Computed values

Calculations on a slab model of the (10-10) surface of AuCoSn4 (about 8 Å thick ({211} on the underlying cubic axes)) with DFT-HSE06 yield a computed bandgap of 0.00 eV.
Calculations on AgBaSe3Y (Cmcm) with HSE12s yield a computed bandgap of 2.14 eV.
With HSE12s, we obtain for AgCuIn4Sb2Se4 (C222) a computed bandgap of 0.26 eV.
Calculations on Na2S4SbSc (P2/m) with SG4 yield a computed bandgap of 1.29 eV.
With DFT-HSE06, we obtain for the (110) surface plane of Al2AsP (I-42d) (9.8 Å film) a computed bandgap of 1.56 eV.
Calculations on the (110) surface plane of FePt2 (I4/mmm) (9.6 Å film) with DFT-HSE06 yield a computed bandgap of 0.00 eV.
With DFT-HSE06, we obtain for Al4CdGaInLa (P4mm) a computed bandgap of 0.00 eV.
Calculations on FIRb (Fmmm) with r2SCAN-L yield a computed bandgap of 1.72 eV.